Simulation summary

Compound; Case; Method; Remark; Change in the vacuum energy level from the adsorbate-free to the adsorbate-covered surface [eV]
bare m-HfO2(001) surface; intact adsorbed Si2Cl6, areal coverage of 0.95 per square nanometer; r2SCAN on r2SCAN+rVV10 geometries; "the surface is metastable, as it has a lower form; at best metastable, as a reacted form is lower"; 0.59
beta-Si3N4 (0001) (clean surface); reacted SiH2I2 (split into H2ISi (on N and Si) and I (on Si)), areal coverage of 0.67 per square nanometer; r2SCAN on r2SCAN+rVV10 geometries; "the surface is metastable, as it has a lower form; other products may be lower"; -0.45
diamond(111), with one H on each top C atom; adsorbed product of the step C-H* + Hf(NMe2)4 → C-Hf(NMe2)3* + HNMe2, areal coverage of 1.14 per square nanometer; r2SCAN on r2SCAN+rVV10 geometries; the product may have lower forms; -0.49
bare (110) face of In0.5Ga0.5As; intact adsorbed H2O2, areal coverage of 0.69 per square nanometer; r2SCAN on r2SCAN+rVV10 geometries; "the alloy is an ordered stand-in; at best metastable, as a reacted form is lower"; 0.13